Task: estimate the r2SCAN with half a core hole result for an O atom (of a hydroxyl; neighbours Zn at 2.01 Å (which has 4 O), Zn at 2.09 Å (5 O), In at 2.21 Å (6 O); H at 0.974 Å; 0.97 Å from the defect) at interstitial H (charge +1; as a hydroxyl; nearest metals Zn at 2.3 Å, Zn at 2.5 Å, Zn at 2.5 Å, In at 2.6 Å and Ga at 2.7 Å) in amorphous indium gallium zinc oxide with an atomic ratio of In:Ga:Zn = 1:1:4 (remark: such values missed their lab check; a learned potential made the glass).
Answer: O K-edge XAS onset shift vs. the same atom in the defect-free structure 2.03 eV and O K-edge XAS centroid shift vs. the same atom in the defect-free structure 1.48 eV

Q: What does transition-state theory on PBEsol with r2SCAN+rVV10's prefactor give for an Cu adatom at a close-packed step on Cu(100) with Sn at alternate step-edge sites (remark: the same calculation in r2SCAN+rVV10 missed its lab check on barriers; the adatom is metastable, as it's lower once it enters or rearranges the surface; the added element's arrangement is assumed)?
A: The ledge-diffusion hop rate per path along the step bottom at 25 °C is 250000 s⁻¹, the ledge-diffusion hop rate per path along the step bottom at 100 °C is 6.7e+06 s⁻¹, the ledge-diffusion hop rate per path along the step bottom at 250 °C is 2.9e+08 s⁻¹ and the ledge-diffusion hop rate per path along the step bottom at 400 °C is 2.3e+09 s⁻¹.

Q: What does r2SCAN + one-dimensional multiphonon theory with HSE06 coupling give for a Cd atom occupying a Si lattice site (CdSi) in 4H-SiC (P6$_{3}$mc, No. 186) (Si_h site, net magnetic moment 2 μB when the charge is 0 and 1 μB when it is -1) (remark: from an extrapolated curve; other routes probably dominate; such values missed their lab check badly, and real capture can be far faster)?
A: The direct nonradiative multiphonon hole capture cross section at T = 300 K, initial charge state -1 is 2.4e-15 cm².

Q: What does DD-PBE0 on HSE06 geometries give for a N atom occupying an O lattice site (NO) in zircon-type ZrSiO$_{4}$ (charge 0, spin 1/2, about Cs symmetry, nucleus: O with 1 Si at 1.62 Å and 2 Zr at 2.13 to 2.27 Å, 2.81 Å from the atom with the most spin, mean of 2 alike) (remark: the sign means little, as η is near 1)?
A: The ¹⁷O quadrupole coupling constant is -2.65 MHz.

Q: What does r2SCAN+rVV10 give for Hf$_{0.5}$Zr$_{0.5}$O$_{2}$ (polar orthorhombic Pca2₁) doped with Ca on 3.12% of the cation sublattice and charge-balanced by vacancies on 1.56% of O sites ((111) thin film under +3% epitaxial strain, equal biaxial, one Zr$_{16}$Hf$_{15}$CaO$_{63}$ SQS supercell, single-domain, Cartesian 1 along the longest lattice vector of the polar cell, 3 along +P with fluorite as the zero of polarization) (remark: not checked against measurements)?
A: The elastic stiffness C$_{44}$ is 71 GPa, the elastic stiffness C$_{55}$ is 44 GPa and the elastic stiffness C$_{66}$ is 84 GPa.

Q: What does transition-state theory on PBE0-D3(BJ)//ωB97M-V with Lindemann falloff give for the gas-phase reaction Sc(acac)3 → Sc(acac)2(CH3) + CH3C(O)CHCO (acac: acetylacetonate) (remark: the same calculation in ωB97M-V missed its lab check on main-group rates; the saddle lies below the separated products; a bond opens before this saddle, over an unknown barrier)?
A: The log₁₀ k$_{ub}$ (s⁻¹), upper bound at T = 300 °C and p(N$_{2}$) = 100 Pa is -14.3.

Q: What does r²SCAN give for ZrO$_{2}$, tetragonal, S.G. P42/nmc, 6.25% of cation sites occupied by Si (polar-phase (111) in-plane lattice, ε$_{∥}$ = -2%, this phase in its lowest-energy epitaxial orientation, single quasirandom Zr$_{30}$Si$_{2}$O$_{64}$ supercell) (remark: not checked against measurements)?
A: The smallest of the three pseudocubic lattice parameters is 5.062 Å, the median of the three pseudocubic lattice parameters is 5.064 Å and the max(a$_{pc}$, b$_{pc}$, c$_{pc}$) is 5.266 Å.

Q: What does r²SCAN give for an O atom (bonded to 4 Zn; 3.46 Å from the defect) at an O vacancy (charge +2; the missing O was bonded to 2 In and 2 Zn; nearest metals In at 1.8 Å, Zn at 2.2 Å, Zn at 2.5 Å, In at 2.9 Å and Zn at 3.2 Å) in amorphous In-Zn oxide (In:Zn = 1:5) (remark: such values missed their lab check; a learned potential made the glass)?
A: The ¹⁷O QCC (C_Q) is -3.01 MHz and the electric field gradient asymmetry parameter is 0.71.

Task: estimate the HSE06 + Boltzmann transport with a constant mean free path result for Sc3Rh5B2 (P4/mbm) (r2SCAN structure) (remark: not checked against measurements).
Answer: orbital magnetoresistance with the field perpendicular to the current (three-axis average, field × mean free path = 100 T nm) 3.1 %, orbital magnetoresistance with the field perpendicular to the current (three-axis average, field × mean free path = 1000 T nm) 62 %, longitudinal orbital MR ratio [ρ(B) − ρ(0)]/ρ(0) at Bℓ = 100 T nm, three-axis mean 1.7 % and longitudinal orbital MR ratio [ρ(B) − ρ(0)]/ρ(0) at Bℓ = 1000 T nm, three-axis mean 40 %

Task: estimate the rev-vdW-DF2 result for GaEt3 adsorbed on TiN(111), with a full layer of O in the places of the next N, and H on one O in three (coverage 1.08 per nm², intact) (remark: not checked against measurements; an idealized termination).
Answer: E$_{slab}$+ads − E$_{slab}$ − E$_{ads}$,free -0.98 eV

Task: estimate the r2SCAN+rVV10//rev-vdW-DF2 result for OH adsorbed on Si-terminated ZrSi2(021) (axes c < a < b) (remark: the same calculation in rev-vdW-DF2 missed its lab check).
Answer: reaction energy of formation from gaseous H$_{2}$O and gaseous H$_{2}$ -1.59 eV

Task: estimate the ωB97M-V//ωB97X-D3(BJ) result for the reaction GeCl$_{2}$(CO)(g) + e⁻ → GeCl$_{2}$⁻(g) + CO(g) (remark: not checked against measurements).
Answer: thermodynamic energy threshold E$_{thr}$ at 0 K -1.30 eV